Computed values

According to r²SCAN with HSE06 band edges, tellurium replacing selenium in zinc-blende ZnSe (under the most favourable growth conditions for the dopant, Δμ_Te = 0 eV and Δμ_Se = -0.56 eV relative to the elemental phases) (remark: not checked against measurements) has a charge-state 0 formation energy (E$_{F}$ at the VB maximum) of 0.19 eV and an E$_{form}$ (E$_{F}$ at midgap) of 0.19 eV.
According to HSE06, carbon replacing oxygen in MgO$_{2}$Zn (No. 26) (ordered alloy, Wyckoff position 2a, neighbors: 2 Mg + 2 Zn, mean distance 1.98 Å, elemental reservoirs) (remark: not checked against measurements) has a charge-state -1 formation energy (E$_{F}$ at the VB maximum) of 11.70 eV.
According to HSE06, germanium replacing gallium in AlGaSb$_{2}$ (No. 115) (ordered compound, μ$_{i}$ set to the pure elements) (remark: not converged with the cell's size; not checked against measurements) has a charge-state 0 formation energy (E$_{F}$ at the VB maximum) of 1.52 eV.
At the HSE06 level, vanadium replacing carbon in silicon carbodiimide nitride (Si$_{2}$CN$_{4}$) (No. 41) (atoms exchanged with reservoirs of the pure elements) (remark: a hybrid suits this metal reservoir poorly; not checked against measurements) shows a charge-state -3 formation energy (E$_{F}$ at the VB maximum) of 14.25 eV and a charge-state -4 formation energy (E$_{F}$ at the VB maximum) of 20.03 eV.
According to HSE06, silver replacing silicon in low quartz (silicon(IV) oxide) (atoms exchanged with reservoirs of the pure elements) (remark: not checked against measurements) has a charge-state +3 formation energy (E$_{F}$ at the VB maximum) of 10.21 eV.
According to r²SCAN with HSE06 band edges, In on La's site in hexagonal La2O3 (P-3m1) (in the growth that favours it most, with chemical potentials relative to the elements of -3.14 eV for In and -7.53 eV for La) (remark: not checked against measurements) has a charge-state +2 formation energy (E$_{F}$ at the VB maximum) of -1.01 eV, a charge-state 0 formation energy (E$_{F}$ at the VB maximum) of 1.14 eV, a charge-state -1 formation energy (E$_{F}$ at the VB maximum) of 4.74 eV, a charge-state -2 formation energy (E$_{F}$ at the VB maximum) of 8.26 eV and an E$_{form}$ (E$_{F}$ at midgap) of 1.14 eV.
According to r²SCAN+rVV10 with HSE06 band edges, interstitial manganese in monoclinic diarsenic triselenide (No. 14) (dopant-favourable growth limit, μ_Mn − μ_Mn(elemental) = -1.76 eV) (remark: a lower state may be missing; not checked against measurements) has a charge-state +3 formation energy (E$_{F}$ at the VB maximum) of -0.39 eV, a charge-state +2 formation energy (E$_{F}$ at the VB maximum) of -0.56 eV, a charge-state +1 formation energy (E$_{F}$ at the VB maximum) of 0.75 eV, a charge-state 0 formation energy (E$_{F}$ at the VB maximum) of 1.96 eV, a charge-state -1 formation energy (E$_{F}$ at the VB maximum) of 3.35 eV and a charge-state -2 formation energy (E$_{F}$ at the VB maximum) of 5.06 eV.
According to r²SCAN+rVV10 with HSE06 band edges, interstitial platinum in antimonselite (diantimony triselenide) (dopant-favourable growth limit, μ_Pt − μ_Pt(elemental) = -0.86 eV) (remark: a lower state may be missing; not checked against measurements) has a charge-state -2 formation energy (E$_{F}$ at the VB maximum) of 3.25 eV, a charge-state -3 formation energy (E$_{F}$ at the VB maximum) of 5.34 eV and an E$_{form}$ (E$_{F}$ at midgap) of 1.52 eV.
At the r²SCAN with HSE06 band edges level, silicon replacing oxygen in normal spinel magnesium aluminium oxide (under the most favourable growth conditions for the dopant, Δμ_Si = 0 eV and Δμ_O = -5.61 eV relative to the elemental phases) (remark: not checked against measurements) shows a charge-state +1 formation energy (E$_{F}$ at the VB maximum) of 2.56 eV, a charge-state 0 formation energy (E$_{F}$ at the VB maximum) of 7.14 eV, a charge-state -1 formation energy (E$_{F}$ at the VB maximum) of 12.64 eV and a charge-state -2 formation energy (E$_{F}$ at the VB maximum) of 18.67 eV.
At the r²SCAN with HSE06 band edges level, interstitial nitrogen in orthorhombic strontium bismuth tantalum oxide (No. 36) (dopant-favourable growth limit, μ_N − μ_N(elemental) = -1.03 eV) (remark: a lower state may be missing; an unsure finite-size correction; not checked against measurements) shows a charge-state +5 formation energy (E$_{F}$ at the VB maximum) of -4.92 eV.
At the r²SCAN+rVV10 with HSE06 band edges level, calcium replacing arsenic in monoclinic diarsenic tritelluride (Wyckoff position 4i, 3-fold coordinated by Te at 2.67 Å on average, chemical potentials chosen to minimize the formation energy, μ_Ca = -3.83 eV and μ_As = -0.02 eV referenced to the elements) (remark: not checked against measurements) shows a charge-state +1 formation energy (E$_{F}$ at the VB maximum) of 1.06 eV, a charge-state -1 formation energy (E$_{F}$ at the VB maximum) of 1.14 eV and an E$_{form}$ (E$_{F}$ at midgap) of 0.76 eV.
At the r²SCAN+rVV10 with HSE06 band edges level, lanthanum replacing germanium in cristobalite-like germanium(IV) selenide (No. 122) (under the most favourable growth conditions for the dopant, Δμ_La = -5.53 eV and Δμ_Ge = -0.32 eV relative to the elemental phases) (remark: not converged with the cell's size; not checked against measurements) shows a charge-state +1 formation energy (E$_{F}$ at the VB maximum) of 1.96 eV.
At the r²SCAN with HSE06 band edges level, interstitial magnesium in AlInP$_{2}$ (No. 115) (dopant-favourable growth limit, μ_Mg − μ_Mg(elemental) = -0.87 eV) (remark: a lower state may be missing; the guest may have taken a host atom's site; not checked against measurements) shows a charge-state 0 formation energy (E$_{F}$ at the VB maximum) of 3.53 eV.
At the r²SCAN with HSE06 band edges level, platinum replacing tin in cassiterite (tin(IV) oxide) (under the most favourable growth conditions for the dopant, Δμ_Pt = 0 eV and Δμ_Sn = -3.41 eV relative to the elemental phases) (remark: not checked against measurements) shows a charge-state +1 formation energy (E$_{F}$ at the VB maximum) of -0.74 eV, a charge-state 0 formation energy (E$_{F}$ at the VB maximum) of 0.48 eV and an E$_{form}$ (E$_{F}$ at midgap) of 0.48 eV.
According to HSE06, interstitial Si in Al7BN8 (Cm) (an ordered alloy, with the pure elements as reservoirs) (remark: a lower state may be missing; the guest may have taken a host atom's site; not converged with the cell's size; not checked against measurements) has a charge-state +4 formation energy (E$_{F}$ at the VB maximum) of -7.13 eV.
At the r²SCAN+rVV10 with HSE06 band edges level, Au on Hf's site in 1T-HfS2 (P-3m1) (in the growth that favours it most, with chemical potentials relative to the elements of -0.03 eV for Au and -5.1 eV for Hf) (remark: not checked against measurements) shows a charge-state +1 formation energy (E$_{F}$ at the VB maximum) of 1.28 eV, a charge-state 0 formation energy (E$_{F}$ at the VB maximum) of 1.88 eV, a charge-state -1 formation energy (E$_{F}$ at the VB maximum) of 2.59 eV and an E$_{form}$ (E$_{F}$ at midgap) of 1.66 eV.
At the r²SCAN with HSE06 band edges level, interstitial N in tetragonal PbTiO3 (P4mm) (in the growth that favours it most, with chemical potentials relative to the elements of -1.03 eV for N) (remark: a lower state may be missing; not checked against measurements) shows a charge-state +5 formation energy (E$_{F}$ at the VB maximum) of 2.29 eV.
At the r²SCAN with HSE06 band edges level, arsenic replacing oxygen in bixbyite diindium trioxide (under the most favourable growth conditions for the dopant, Δμ_As = 0 eV and Δμ_O = -2.57 eV relative to the elemental phases) (remark: an unsure finite-size correction; not checked against measurements) shows a charge-state +7 formation energy (E$_{F}$ at the VB maximum) of -6.70 eV, a charge-state +6 formation energy (E$_{F}$ at the VB maximum) of -5.45 eV and an E$_{form}$ (E$_{F}$ at midgap) of 0.58 eV.
According to HSE06, interstitial silver in YAG (yttrium aluminium garnet) (atoms exchanged with reservoirs of the pure elements) (remark: a lower state may be missing; the guest may have taken a host atom's site; not checked against measurements) has a charge-state -1 formation energy (E$_{F}$ at the VB maximum) of 13.66 eV.
According to r²SCAN with HSE06 band edges + a polaron self-interaction correction, tin replacing arsenic in Al$_{3}$As$_{4}$In (No. 215) (ordered alloy, under the most favorable growth conditions for the defect, Δμ_Sn = 0 eV and Δμ_As = -0.78 eV relative to the elemental phases) (remark: not checked against measurements) has a charge-state 0 formation energy (E$_{F}$ at the VB maximum) of 1.75 eV.
At the r²SCAN with HSE06 band edges level, lithium replacing germanium in alpha-quartz germanium(IV) oxide (under the most favourable growth conditions for the dopant, Δμ_Li = -3.34 eV and Δμ_Ge = -3.08 eV relative to the elemental phases) (remark: not converged with the cell's size; not checked against measurements) shows a charge-state +3 formation energy (E$_{F}$ at the VB maximum) of 0.60 eV.
At the HSE06 level, arsenic replacing oxygen in tetragonal barium metatitanate (No. 99) (Wyckoff position 1b, coordinated by 2 Ti at an average distance of 2.05 Å, chemical potentials referenced to the elemental phases (Δμ$_{i}$ = 0)) (remark: the perfect host is probably unstable at 0 K; an unsure finite-size correction; not checked against measurements) shows a charge-state +7 formation energy (E$_{F}$ at the VB maximum) of -4.93 eV.
At the r²SCAN with HSE06 band edges level, C on Ga's site in Ga7AlAs8 (F-43m) (an ordered alloy, on the 4a site with 4 As neighbours at a mean 2.46 Å, in the growth that favours it most, with chemical potentials relative to the elements of 0 eV for C and -0.9 eV for Ga) (remark: not checked against measurements) shows a charge-state +1 formation energy (E$_{F}$ at the VB maximum) of 3.29 eV, a charge-state 0 formation energy (E$_{F}$ at the VB maximum) of 4.28 eV, a charge-state -1 formation energy (E$_{F}$ at the VB maximum) of 5.54 eV and an E$_{form}$ (E$_{F}$ at midgap) of 4.03 eV.
At the r²SCAN with HSE06 band edges level, Ag on Be's site in wurtzite BeO (P63mc) (in the growth that favours it most, with chemical potentials relative to the elements of 0 eV for Ag and -4.85 eV for Be) (remark: not converged with the cell's size; an unsure finite-size correction; not checked against measurements) shows a charge-state -3 formation energy (E$_{F}$ at the VB maximum) of 26.12 eV.
According to HSE06, scandium replacing boron in c-boron monophosphide (atoms exchanged with reservoirs of the pure elements) (remark: not converged with the cell's size; a hybrid suits this metal reservoir poorly; not checked against measurements) has a charge-state +2 formation energy (E$_{F}$ at the VB maximum) of 3.21 eV.
At the r²SCAN+rVV10 with HSE06 band edges level, bromine replacing sulfur in stibnite (diantimony trisulfide) (Wyckoff position 4c, coordinated by 3 Sb at an average distance of 2.75 Å, most favourable growth conditions, Δμ_Br = -1.08 eV and Δμ_S = -0.53 eV relative to the elemental phases) (remark: not checked against measurements) shows a charge-state +1 formation energy (E$_{F}$ at the VB maximum) of -0.70 eV, a charge-state -1 formation energy (E$_{F}$ at the VB maximum) of 2.18 eV and an E$_{form}$ (E$_{F}$ at midgap) of 0.22 eV.
At the r²SCAN with HSE06 band edges level, molybdenum replacing zinc in ordered inverse spinel dizinc stannate (No. 91) (4a site, 6-fold coordinated by O, average neighbour distance 2.13 Å, at the chemical potentials giving the lowest formation energy, μ_Mo = -0.86 eV and μ_Zn = -0.48 eV referenced to the elements) (remark: a lower state may be missing; not checked against measurements) shows a charge-state +2 formation energy (E$_{F}$ at the VB maximum) of -4.16 eV, a charge-state +1 formation energy (E$_{F}$ at the VB maximum) of -1.84 eV and an E$_{form}$ (E$_{F}$ at midgap) of -0.88 eV.
According to HSE06, carbon replacing yttrium in orthorhombic yttrium(III) fluoride (atoms exchanged with reservoirs of the pure elements) (remark: an unsure finite-size correction; a hybrid suits this metal reservoir poorly; not checked against measurements) has a charge-state -5 formation energy (E$_{F}$ at the VB maximum) of 50.88 eV.
According to HSE06, silver replacing tantalum in ferroelectric lithium metatantalate (No. 161) (atoms exchanged with reservoirs of the pure elements) (remark: a hybrid suits this metal reservoir poorly; not checked against measurements) has a charge-state -2 formation energy (E$_{F}$ at the VB maximum) of 18.07 eV, a charge-state -3 formation energy (E$_{F}$ at the VB maximum) of 20.58 eV and a charge-state -4 formation energy (E$_{F}$ at the VB maximum) of 23.85 eV.
At the r²SCAN+rVV10 with HSE06 band edges + a hydrogenic model with r²SCAN's band mass level, As on Te's site in Bi3SbTe6 (R-3m) (an ordered alloy, on the 6c site with 3 Bi neighbours at a mean 3.07 Å, in the growth that favours it most, with chemical potentials relative to the elements of 0 eV for As and -0.2 eV for Te) (remark: not checked against measurements) shows a charge-state 0 formation energy (E$_{F}$ at the VB maximum) of 0.84 eV.
At the r²SCAN+rVV10 with HSE06 band edges level, magnesium replacing lead in galena (lead monosulfide) (under the most favourable growth conditions for the dopant, Δμ_Mg = -2.06 eV and Δμ_Pb = 0 eV relative to the elemental phases) (remark: not checked against measurements) shows a charge-state 0 formation energy (E$_{F}$ at the VB maximum) of 0.53 eV and an E$_{form}$ (E$_{F}$ at midgap) of 0.53 eV.
According to r²SCAN+rVV10 with HSE06 band edges, interstitial chromium in Al$_{4}$AsSb$_{3}$ (No. 215) (ordered alloy, under the most favorable growth conditions for the defect, Δμ_Cr = -0.13 eV relative to the elemental phase) (remark: a lower state may be missing; the defect may not keep this charge in a larger cell; an unsure finite-size correction; not checked against measurements) has a charge-state +3 formation energy (E$_{F}$ at the VB maximum) of 0.81 eV.